Crystal & Symmetry & Theory & Remark & E$_{form}$ [eV/atom] \\
\hline
HgSiCS & P3m1 & MACE-MPA-0 (machine-learned potential) & doubtful: it relaxed to a cell whose proportions differ from the given one's by over 8% & 0.26 \\
Sn$_{2}$ZrHfO$_{6}$ & P4/mmm & MACE-MPA-0 (machine-learned potential) & - & -2.50 \\
Cs$_{2}$CoSe$_{2}$O$_{6}$ & C2/m & PBE+U & - & -1.58 \\
Ca$_{2}$TiRuO$_{6}$ & P4/mmm & rVV10 & - & -2.61 \\